Calculated properties

When fluorite-type platinum dialuminide(111) (Fm-3m) (thickness t = 6.8 Å) is calculated with GGA-PBEsol, the mean nearest-neighbour distance is 2.494 angstrom, the separation of the film's two opposite outermost atomic planes is 4.578 angstrom and the shortest interatomic contact is 2.487 angstrom. When Li2AgCl3(010) (Immm) (thickness t = 10.5 Å) is calculated with GGA-PBEsol, the mean nearest-neighbour distance is 2.526 angstrom, the separation of the film's two opposite outermost atomic planes is 8.053 angstrom and the shortest interatomic contact is 2.416 angstrom.